First-principles data

Crystal & Symmetry & Case & Functional & Result \\
\hline
YSc$_2$Al$_2$N$_5$ & R3m, No. 160 & (10$\bar{1}$0) plane strained biaxially by +1.5%, remaining dimensions unchanged & GGA-PBE & mean distance to the nearest neighbour 2.207 Å; shortest distance from Sc to its first shell of neighbours 2.253 Å; longest distance from Sc to its first shell of neighbours 2.270 Å \\
ordered MnS$_{0.5}$Se$_{0.5}$ & P2$_1$/m, No. 11 & fixed Fe$_2$SSe cell & GGA-PBE & mean distance to the nearest neighbour 2.377 Å; mean distance from the Mn site to its first shell of neighbours 2.629 Å \\
ZrMoN$_2$ & P$\bar{6}$m2, No. 187 & (0001) plane strained biaxially by +1.5%, remaining dimensions unchanged & GGA-PBEsol & mean distance to the nearest neighbour 2.210 Å; shortest distance from Mo to its first shell of neighbours 2.165 Å; longest distance from Mo to its first shell of neighbours 2.165 Å \\
CdZn$_2$O$_3$ & I$\bar{4}$m2, No. 119 & fixed MgZn$_2$O$_3$ cell & GGA-PBEsol & mean distance to the nearest neighbour 1.944 Å; mean distance from the Cd site to its 4 nearest neighbours 2.116 Å \\